crystal, system, functional, out-of-plane translational kinetic energy of the SiCl group at time 10.3 fs [eV], out-of-plane translational kinetic energy of the SiCl group at time 19.3 fs [eV], out-of-plane translational kinetic energy of the SiCl group at time 31.3 fs [eV], out-of-plane translational kinetic energy of the SiCl group at time 46.3 fs [eV], out-of-plane translational kinetic energy of the SiCl group at time 62.8 fs [eV], out-of-plane translational kinetic energy of the SiCl group at time 85.3 fs [eV]
"Cl-substituted Si(100)-(2×1):OH,H (0.8 Cl/nm² replacing OH, originally one OH and one H per dimer with every OH on the same side of the row)", "recoil ejection of SiCl from the surface, single trajectory, recoil energy 10.16 eV, whole SiCl group kicked along the outward surface normal, 3 Si–Si bonds to the surface, group's Si atom 2.10 Å below the topmost atom, 1.18 nm² cell, 0 K", r2SCAN molecular dynamics, 9.03, 7.13, 4.79, 3.19, 2.27, 1.39